Calculated properties

DD-r2SCAN predicts that Ta on Hf's site next to a vacancy of Zr in HfZrO4 (Pc) (an ordered alloy, in its lowest form at each charge) (remark: its two charges lie on unlike sites or axes; not checked against measurements) has an E(3−/4−) - E_VBM of 5.56 eV, a pressure coefficient of ε(-3/-4) − EV of 17 meV/GPa and a d(EC − ET)/dp, -3/-4 level of -4 meV/GPa.
HSE06 + a hydrogenic model with r2SCAN's band mass predicts that the point defect Te_{P} in ordered InAs0.25P0.75 (P-43m, #215) (chemically ordered alloy) (remark: this method missed its lab check) has an E(+/0) - E_VBM of 1.15 eV and an E_CBM - E(+/0) of 0.00 eV.
r²SCAN predicts that B on Al's site next to a vacancy of N in wurtzite AlN (P63mc) (net spin 1 μB at charge +2 and 0 μB at charge +1) (remark: this method missed its lab check) has an E(2+/+) - E_VBM of 0.91 eV and an E_CBM - E(2+/+) of 3.99 eV.
G₀W₀@r2SCAN + r2SCAN relaxation energies predicts that the point defect Rh_{Zr} in zirconium silicate (ZrSiO4) (I4_1/amd, #141) (remark: less sure for a partly filled d or f shell; the host's gap may be too narrow; not converged with the cell's size; not checked against measurements) has an E(0/−) - E_VBM of 2.18 eV.
r²SCAN gives F_{O}-Zr_{Hf} in baddeleyite-type hafnium oxide (lowest formation energy configuration for each q) (remark: its two charges lie on unlike sites or axes; not checked against measurements) an E(+/0) - E_VBM of 4.37 eV, a pressure coefficient of ε(+1/0) − EV of 19 meV/GPa and a d(EC − ET)/dp, +1/0 level of -14 meV/GPa.
r²SCAN gives the point defect C_{O} in hexagonal lanthanum oxide (net spin moment: 1 μB for charge +1, 2 μB for charge 0, metastable defect configuration for charge +1) (remark: one charge is never the lowest (negative U); a lower electronic state was found; this method missed its lab check) an E(+/0) - E_VBM of 1.20 eV and an E_CBM - E(+/0) of 3.02 eV.
HSE06 gives v_{Si}-H_{i} in alpha-quartz silica (net spin moment: 1 μB for charge -2, 0 μB for charge -3, metastable defect configuration for charge -3) (remark: one charge is never the lowest (negative U); an unsure charge correction) an E(2−/3−) - E_VBM of 5.49 eV and an E_CBM - E(2−/3−) of 2.33 eV.
HSE06 gives interstitial Ti in α-Al2O3 (R-3c) (remark: a lower state may be missing; less sure for a partly filled d or f shell; a charge may not be stable; the host's gap may be too narrow; this method missed its lab check) an E(2−/4−) - E_VBM of 7.94 eV and an E_CBM - E(2−/4−) of 0.18 eV.
HSE06 predicts that the point defect Ce_{Al} in Al3YN4 (Cm, #8) (atomically ordered alloy, substitution at the 2a Wyckoff site, 4 neighbouring N atoms, average site–N distance 1.96 Å) (remark: less sure for a partly filled d or f shell; the host's gap may be too narrow; not checked against measurements) has an E(+/0) - E_VBM of 1.59 eV and an E_CBM - E(+/0) of 2.14 eV.
G₀W₀@r2SCAN + r2SCAN+rVV10 relaxation energies gives the point defect Cu_{Ge} in cristobalite-like germanium diselenide (I-42d, #122) (remark: less sure for a partly filled d or f shell; a charge may not be stable; not converged with the cell's size; not checked against measurements) an E(2+/0) - E_VBM of 0.39 eV.
r²SCAN gives the point defect v_{Ti} in anatase titanium dioxide (net spin moment: 0 μB for charge -2, 1 μB for charge -3, metastable defect configuration for charge -2) (remark: one charge is never the lowest (negative U); this method missed its lab check) an E(2−/3−) - E_VBM of 0.69 eV and an E_CBM - E(2−/3−) of 1.83 eV.
r2SCAN with HSE06 band edges predicts that the point defect Se_{O} in cubic scandium oxide (Ia-3, #206) (remark: an unsure finite-size correction; the host's gap may be too narrow) has an E(6+/4+) - E_VBM of 0.60 eV, an E_CBM - E(6+/4+) of 5.09 eV, an E(4+/2+) - E_VBM of 1.55 eV and an E_CBM - E(4+/2+) of 4.15 eV.
r²SCAN predicts that Be_{B}-Mg_{B} in c-boron nitride (lowest formation energy configuration for each q) (remark: the pair may not be bound; not checked against measurements) has an E(−/2−) - E_VBM of 1.40 eV, a pressure coefficient of ε(-1/-2) − EV of 5 meV/GPa and a d(EC − ET)/dp, -1/-2 level of -2 meV/GPa.
DD-r2SCAN gives Bi on Ge's site next to C on Ge's site in diamond-cubic Ge (Fd-3m) (in its lowest form at each charge) an E(+/0) - E_VBM of 0.28 eV, a pressure coefficient of ε(+1/0) − EV of 13 meV/GPa and a d(EC − ET)/dp, +1/0 level of 35 meV/GPa.
r²SCAN gives Na_{Ca}-v_{F} in calcium fluoride (CaF2) (Fm-3m, #225) (lowest formation energy configuration for each q) (remark: one charge would lose its carrier to a band; not checked against measurements) an E(+/0) - E_VBM of -0.22 eV, a pressure coefficient of ε(+1/0) − EV of -8 meV/GPa and a d(EC − ET)/dp, +1/0 level of 75 meV/GPa.
DD-RSH-CAM predicts that interstitial P in Mg3CdTe4 (P-43m) (an ordered alloy) (remark: a lower state may be missing; spin-orbit coupling matters here, and is left out; a charge may not be stable; this method missed its lab check) has an E(+/0) - E_VBM of 1.58 eV, an E_CBM - E(+/0) of 1.77 eV, an E(0/−) - E_VBM of 1.61 eV and an E_CBM - E(0/−) of 1.75 eV.
DD-RSH-CAM predicts that the point defect Br_{F} in trigonal yttrium oxyfluoride (remark: the host's gap may be too wide) has an E(4+/3+) - E_VBM of 0.75 eV and an E_CBM - E(4+/3+) of 7.77 eV.
r²SCAN predicts that the point defect Se_{C} in diamond (carbon) (total magnetization (μB): 0 for q = +2, 1 for q = +1) (remark: this method missed its lab check) has an E(2+/+) - E_VBM of 2.31 eV and an E_CBM - E(2+/+) of 2.05 eV.
r²SCAN predicts that interstitial N in 3C-SiC (F-43m) (net spin 0 μB at charge +1 and 1 μB at charge 0) (remark: the spin is unsure; a lower electronic state was found; this method missed its lab check) has an E(+/0) - E_VBM of 0.71 eV and an E_CBM - E(+/0) of 1.01 eV.
r²SCAN predicts that an extra Ir atom in amorphous Ta2O5 (mean over cells' lowest sites) (remark: not checked against measurements; a learned potential made the glass) has an E(3+/2+) - E_VBM of 1.94 eV, an E(2+/+) - E_VBM of 1.95 eV and an E(+/−) - E_VBM of 2.65 eV.
HSE06 gives Sn on S's site in stibnite Sb2S3 (Pnma) (on the 4c site with 3 Sb neighbours at a mean 2.75 Å) (remark: a charge may not be stable; an unsure finite-size correction) an E(6+/4+) - E_VBM of 0.17 eV and an E_CBM - E(6+/4+) of 1.67 eV.
DD-RSH-CAM predicts that the point defect Br_{O} in YAG (YAG) (remark: an unsure finite-size correction; a lower state may be missing; the carriers may be the host's own; a charge may not be stable; the host's gap may be too wide; this method missed its lab check) has an E(5+/2+) - E_VBM of 1.55 eV and an E_CBM - E(5+/2+) of 6.53 eV.
r²SCAN predicts that Al_{Ga}-v_{N} in hexagonal gallium nitride (total magnetization (μB): 0 for q = +3, 1 for q = +2) (remark: one charge is never the lowest (negative U); the pair isn't bound at some charges; this method missed its lab check) has an E(3+/2+) - E_VBM of 0.02 eV and an E_CBM - E(3+/2+) of 2.34 eV.
rev-vdW-DF2 gives the intralayer interstitial H_i in unsupported monolayer GaS (remark: such values missed their lab check) an E(+/−) - E_VBM of 1.40 eV, an E_CBM - E(+/−) of 1.03 eV and an ε(+1/-1) − E_vac of -5.05 eV.